{"formula": "the reaction NH3* + O* → NH2* + OH* on Rh(111)", "xc": "harmonic transition-state theory on optB88-vdW//rev-vdW-DF2", "remark": "the same calculation in rev-vdW-DF2 missed its lab check on barriers; a lower minimum lies just before the saddle", "log10 of the forward rate constant in s⁻¹ (200 °C, per site at unit coverages)": 2.2, "log10 of the forward rate constant in s⁻¹ (300 °C, per site at unit coverages)": 4.0, "log10 of the forward rate constant in s⁻¹ (400 °C, per site at unit coverages)": 5.3}
{"formula": "Ge", "sg": "Fd-3m", "case": "slip by 1/6[11-2] on (111), in the glide set, under 3% compressive strain along the plane's normal, counting the work against that constant stress", "xc": "PBEsol on r2SCAN geometries", "remark": "not checked against measurements", "unstable stacking fault energy (relaxed only along the normal) [mJ/m²]": 1649, "fault energy after the whole slip (relaxed only along the normal) [mJ/m²]": 88.6}
{"formula": "formation of CH3* and an adsorbed hydrogen atom from CH4* on silicon-terminated C49-type TiSi2(021) (Miller indices for a < c < b)", "xc": "r2SCAN+rVV10//rev-vdW-DF2", "remark": "not checked against measurements", "reaction energy (each species adsorbed separately) [eV]": -0.73}
{"formula": "amorphous 5:1:6 indium-gallium-zinc oxide", "case": "Zn atom (bonded to 3 O; to 4 O without the defect; 1.88 Å from the defect) at an O vacancy (charge 0; the missing O was bonded to 1 In and 3 Zn; nearest metals In at 1.5 Å, Zn at 1.8 Å, Zn at 1.9 Å, Zn at 2.6 Å and Zn at 3.0 Å)", "xc": "LAK on r2SCAN geometries", "remark": "such values missed their lab check; a learned potential made the glass; the sign means little, as η is near 1", "quadrupole coupling C_Q of ⁶⁷Zn [MHz]": -22.3}
{"formula": "polar orthorhombic (Pca21) Hf0.5Zr0.5O2 with Zn on 3.12% of the cation sites and compensating vacancies on 1.56% of the O sites", "case": "(001) film at 0% biaxial strain, one quasi-random Zr16Hf15ZnO63 cell, single domain, axis 1 the long one and 3 along the polarization as counted from fluorite", "xc": "DFT-r2SCAN", "remark": "not checked against measurements", "elastic constant C44 [GPa]": 83, "elastic constant C55 [GPa]": 79, "elastic constant C66 [GPa]": 116}
{"formula": "fluorosilicate glass (SiOF) with 7% F (modelled as Si36F8O68)", "case": "reaction Si-F + HF → Si-F + HF of one molecule with one Si-F bond, at one 1.58 Å bond picked as typical, with the attacked Si bonded to F at 1.58, O at 1.60, O at 1.60 and O at 1.61 Å, and the leaving F to 1 Si", "xc": "rev-vdW-DF2 on r2SCAN+rVV10 geometries", "remark": "the same calculation in r2SCAN+rVV10 missed its lab check on reaction energies; the glass is a bond-switching model; an exchange, so it measures only a rearrangement of the glass", "reaction energy (from the free gas and the empty glass, with the by-product removed to the gas, negative if favourable) [eV]": 0.00}
{"formula": "amorphous Si3N4 with 4.3 NH2 and 4.3 NH per nm²", "case": "trichloro(cyclopentadienyl)hafnium adsorbed, 1.16 nm² cell, gas at 10 Pa", "xc": "transition-state theory on HSE06-D3(BJ)//r2SCAN+rVV10", "remark": "not checked against measurements; one patch of a glass that a learned potential made; the slab has a lower form", "log10 of the equilibrium fractional coverage by the intact molecule, ignoring reactions (250 °C)": -0.6}
{"formula": "wurtzite AlN", "sg": "P63mc", "case": "interstitial Al, charge +2, spin 1/2, about C3v symmetry, nucleus: N with 4 Al at 1.88 to 1.90 Å, 4.72 Å from the atom with the most spin, mean of 3 alike", "xc": "r2SCAN on HSE06 geometries", "remark": "this charge is never the stable one", "quadrupole coupling eQVzz/h of ¹⁴N [MHz]": 0.09, "net spin on the atom (in its Voronoi cell) [electrons]": 0.004}
{"formula": "low-cristobalite SiO2(101) with 4.9 single silanol groups per square nanometre", "case": "reaction O-AlMe(OiPr)* → O-AlHMe* + Me2C=O (β-hydride elimination; following O-H* + AlMe2(OiPr) → O-AlMe(OiPr)* + CH4; the grafted Al is bonded to one O and one OH of the surface), 1.63 nm² cell", "xc": "rev-vdW-DF2//r2SCAN+rVV10", "remark": "not checked against measurements", "reaction energy (to the separated products) [eV]": 2.54, "reaction energy (to the separated products, at the best site found) [eV]": 2.38, "reaction energy (to the adsorbed products, before desorption) [eV]": 1.77, "desorption energy of the gaseous product [eV]": 0.77}
{"formula": "Mo + Ru system (two neutral atoms in free space)", "case": "lowest electronic state found, relative to the separate atoms", "xc": "scalar-relativistic r2SCAN", "remark": "not checked against measurements", "interaction energy (0.7 Å apart) [eV]": 896.9, "interaction energy (0.8 Å apart) [eV]": 526.3, "interaction energy (0.9 Å apart) [eV]": 306.1, "interaction energy (1 Å apart) [eV]": 179.9, "interaction energy (1.1 Å apart) [eV]": 106.5, "interaction energy (1.2 Å apart) [eV]": 62.37}
{"formula": "*CHCHCHCHCH → *CHCHCCHCH + *H over Ni(111)", "xc": "harmonic transition-state theory on optB88-vdW//rev-vdW-DF2", "remark": "the same calculation in rev-vdW-DF2 missed its lab check on barriers", "log10 of the forward rate constant in s⁻¹ (200 °C)": 10.2, "log10 of the forward rate constant in s⁻¹ (300 °C)": 10.7, "log10 of the forward rate constant in s⁻¹ (400 °C)": 11.1, "log10 of the backward rate constant in s⁻¹ (300 °C, per site at unit coverages)": 8.1}
{"formula": "gas-phase dissociative electron attachment e⁻ + B(NMe2) → B + NMe2⁻", "xc": "CCSD(T)//ωB97X-D3(BJ)", "remark": "not checked against measurements", "thermochemical threshold energy at 0 K [eV]": 4.62}
{"formula": "substitutional Co on the Mo site in freestanding 2H-MoS2 monolayer", "xc": "r2SCAN+rVV10", "most stable charge with Fermi level in mid gap [e]": 0.00}
{"formula": "gaseous SbH3", "case": "name: antimony trihydride", "xc": "ωB97M-V//ωB97X-D3(BJ)", "change in the cation's energy on relaxing from the neutral's geometry [eV]": -0.57}
{"formula": "the reaction CH3CCH3* → CH3CCH2* + H* on Co/Si-terminated CoSi(100)", "xc": "rev-vdW-DF2", "remark": "not checked against measurements", "reaction energy (each species adsorbed separately) [eV]": -0.13}
{"formula": "the transition state of the gas-phase ligand exchange RhCl(CO)2 + AlH(CH3)2 → RhH(CO)2 + Al(CH3)2Cl", "case": "singlet path, step 2 of 2", "xc": "ωB97X-D3(BJ)", "magnitude of the imaginary frequency [cm-1]": 93, "Rh-Al distance (additional bond between the two reactants) [Å]": 2.50, "Rh-Al Mayer bond order (additional bond between the two reactants)": 0.30, "Rh-C distance (additional bond between the two reactants) [Å]": 2.59, "Rh-C Mayer bond order (additional bond between the two reactants)": 0.21, "total Hirshfeld charge on the first reactant's atoms [e]": -0.02}
{"formula": "the gas-phase reaction Zn(OMe)2 + HF → ZnF(OMe) + MeOH", "xc": "r2SCAN-D4//PBE0-D3(BJ)", "remark": "not checked against measurements; the saddle lies below the separated products; the reactants first form a complex; the barrier from the reactants' complex may be much higher", "activation enthalpy at 298 K (one step, from separated reactants) [kJ/mol]": -59.0}
{"formula": "diamond cubic Si", "case": "interstitial B atom, charge 0, spin 1/2, about Cs symmetry, nucleus: Si with 4 Si at 2.34 to 2.35 Å, 3.48 Å from the atom with the most spin, mean of 2 alike", "xc": "DD-PBE0 on HSE06 geometries", "remark": "this charge is never the stable one", "net spin on the atom (in its Voronoi cell) [electrons]": 0.032}
{"formula": "pre-reactive complex for the oxidative addition reaction Mo(CO)5 + CH3OH → MoH(CH3O)(CO)5 in the gas phase", "case": "singlet", "xc": "PW6B95-D3(BJ)//ωB97X-D3(BJ)", "remark": "not checked against measurements", "enthalpy at 298 K relative to the separated reactants [kJ/mol]": -84.6}
{"formula": "gaseous Co(C2Me2)(CO)(NO)", "case": "name: (2-butyne)(carbonyl)(nitrosyl)cobalt", "xc": "ωB97M-V without VV10//ωB97X-D3(BJ)", "remark": "not checked against measurements; spin-contaminated", "mean static electronic polarizability [Å³]": 16.6}
{"formula": "bare W(110)", "case": "MoCl5 adsorbed on a full inhibitor layer of tris(dimethylamino)(methyl)silane (bound by SiMe(NMe2)3 → SiC5H15N2* + C2H6N*; 1.3 per nm²), less one molecule per cell,, 1.48 nm² cell", "xc": "transition-state theory on r2SCAN+rVV10", "remark": "not checked against measurements; with estimated vibrations", "Arrhenius activation energy of molecular desorption (400 °C) [eV]": 6.83, "log10 of the prefactor of molecular desorption in s⁻¹ (400 °C)": 18.7, "log10 of the rate constant of molecular desorption in s⁻¹ (250 °C)": -47.2, "log10 of the rate constant of molecular desorption in s⁻¹ (400 °C)": -32.5, "log10 of the rate constant of molecular desorption in s⁻¹ (550 °C)": -23.2}
{"formula": "CH2CCH* dissociation into CH2C* and CH* on Cu(111)", "xc": "harmonic transition-state theory on optB88-vdW//rev-vdW-DF2", "remark": "the same calculation in rev-vdW-DF2 missed its lab check on barriers", "log10 of the forward rate constant in s⁻¹ (200 °C)": -4.6, "log10 of the forward rate constant in s⁻¹ (300 °C)": -1.7, "log10 of the forward rate constant in s⁻¹ (400 °C)": 0.4, "log10 of the backward rate constant in s⁻¹ (300 °C, per site at unit coverages)": 9.4}
{"formula": "an O vacancy in amorphous In-Ga-Zn oxide (In:Ga:Zn = 1:4:1)", "case": "174-atom sample no. 7", "xc": "r2SCAN + transition-state theory", "remark": "a learned potential made the glass; not checked against measurements", "activation energy of the defect's diffusivity (charge +2, 100 to 400 °C) [eV]": 1.55, "log10 of the diffusivity's Arrhenius prefactor in cm²/s (charge +2, 100 to 400 °C)": -2.6}
{"formula": "SiBCN glass (H atomic fraction 8%, model stoichiometry Si28B24N54C8H10)", "case": "one N2 molecule, at one cell's bottleneck, in a ring of 8 Si, 3 B and 11 N atoms, centred 1.91 Å from the nearest atom of the undisturbed glass, closest contact N to H 2.21 Å, at the transition state", "xc": "r2SCAN+rVV10", "remark": "the glass is a bond-switching model; for the intact gas, which may also react with the glass", "harmonic wavenumber of the guest with the glass held still (highest mode) [cm-1]": 2470, "harmonic wavenumber of the guest with the glass held still (2nd highest mode) [cm-1]": 330, "harmonic wavenumber of the guest with the glass held still (3rd highest mode) [cm-1]": 270, "harmonic wavenumber of the guest with the glass held still (4th highest mode) [cm-1]": 180, "harmonic wavenumber of the guest with the glass held still (5th highest mode) [cm-1]": 160}